Computed values

crystal	symmetry	system	theory	result
SnGeTe3	P-31m	neutral Sn vacancy, 30-atom cell	optB86b-vdW	N(E) within ~0.4 eV of E<sub>F</sub> 0.414 states/eV per atom
CaV2Ga4	I4/mmm	(101) surface, 4.0 Å film	PBEsol	work function Φ 4.57 eV